| compound | symmetry | system | theory | Seebeck coefficient at 600 K (doping 1e+18 per cm³) [μV/K] | Seebeck coefficient at 600 K (doping 1e+19 per cm³) [μV/K] | Seebeck coefficient at 600 K (doping 1e+20 per cm³) [μV/K] | Seebeck coefficient at 600 K (doping 1e+21 per cm³) [μV/K] |
|---|---|---|---|---|---|---|---|
| SnZrBa<sub>2</sub>O<sub>6</sub> | Fm-3m, no. 225 | conduction electrons | HSE06 + SOC | -581 | -384 | -198 | -87 |